Formula & Space group & Theory & Imaginary part of the interband dielectric function at 3 eV & Imaginary part of the interband dielectric function at 5 eV \\
\hline
La$_{3}$HfP$_{5}$ & No. 193 & r²SCAN & 14 & 11 \\